First-principles data

* RhAs2 (P21/c): r2SCAN 4d orbital population per Rh atom (occupied states) 8.2, VBM-referenced center of mass of the occupied Rh 4d partial DOS -3.19 eV, 4s orbital population per As atom (occupied states) 1.7, VBM-referenced center of mass of the occupied As 4s partial DOS -11.17 eV, 4p orbital population per As atom (occupied states) 3.3, VBM-referenced center of mass of the occupied As 4p partial DOS -3.59 eV
* MnGa2Al6 (P-62m): r2SCAN 3p orbital population per Al atom (occupied states) 2.0, occupied Al 3p band center relative to the Fermi level -4.62 eV
* V9Ir (C2/m): r2SCAN 3d orbital population per V atom (occupied states) 4.0, occupied V 3d band center relative to the Fermi level -1.45 eV, 5d orbital population per Ir atom (occupied states) 7.9, occupied Ir 5d band center relative to the Fermi level -3.96 eV
* Ca2MgSn2 (P4/mbm): r2SCAN 5s orbital population per Sn atom (occupied states) 1.7, occupied Sn 5s band center relative to the Fermi level -7.16 eV, 5p orbital population per Sn atom (occupied states) 3.9, occupied Sn 5p band center relative to the Fermi level -1.91 eV
* Pt4AuZn10 (R-3m): r2SCAN 5d orbital population per Pt atom (occupied states) 9.5, occupied Pt 5d band center relative to the Fermi level -3.35 eV, 5d orbital population per Au atom (occupied states) 9.8, occupied Au 5d band center relative to the Fermi level -5.26 eV, 3d orbital population per Zn atom (occupied states) 10, occupied Zn 3d band center relative to the Fermi level -7.26 eV
* Rb2LiSbBr6 (Fm-3m): r²SCAN+rVV10 4p orbital population per Rb atom (occupied states) 6.0, VBM-referenced center of mass of the occupied Rb 4p partial DOS -10.20 eV, 5s orbital population per Sb atom (occupied states) 2.0, VBM-referenced center of mass of the occupied Sb 5s partial DOS -7.52 eV, 5p orbital population per Sb atom (occupied states) 2.1, 4p orbital population per Br atom (occupied states) 5.6
* La2NiSnN (P21/m): r2SCAN 5s orbital population per Sn atom (occupied states) 1.4, occupied Sn 5s band center relative to the Fermi level -7.07 eV, 5p orbital population per Sn atom (occupied states) 3.1, occupied Sn 5p band center relative to the Fermi level -1.58 eV, 2p orbital population per N atom (occupied states) 4.0, occupied N 2p band center relative to the Fermi level -3.32 eV
* Hf3AuCN (P-3m1): r2SCAN 2p orbital population per N atom (occupied states) 4.1, occupied N 2p band center relative to the Fermi level -5.83 eV
* C36H28Fe3N10S2 (P-1): r²SCAN+rVV10 1s orbital population per H atom (occupied states) 0.7, VBM-referenced center of mass of the occupied H 1s partial DOS -7.31 eV, 3p orbital population per S atom (occupied states) 4.3, VBM-referenced center of mass of the occupied S 3p partial DOS -2.57 eV
* NH4AgWS4 (I-4): r²SCAN+rVV10 1s orbital population per H atom (occupied states) 0.4, VBM-referenced center of mass of the occupied H 1s partial DOS -9.21 eV, 3p orbital population per S atom (occupied states) 4.6, VBM-referenced center of mass of the occupied S 3p partial DOS -2.42 eV
* Zr5Ti4Ir4 (I4/m): r2SCAN 4d orbital population per Zr atom (occupied states) 3.0, occupied Zr 4d band center relative to the Fermi level -2.18 eV, 3d orbital population per Ti atom (occupied states) 2.9, occupied Ti 3d band center relative to the Fermi level -1.97 eV, 5d orbital population per Ir atom (occupied states) 7.9, occupied Ir 5d band center relative to the Fermi level -3.43 eV
* C7H4ClFO (P21/c): r²SCAN+rVV10 3p orbital population per Cl atom (occupied states) 5.1, VBM-referenced center of mass of the occupied Cl 3p partial DOS -2.19 eV, 2p orbital population per F atom (occupied states) 5.3, VBM-referenced center of mass of the occupied F 2p partial DOS -5.55 eV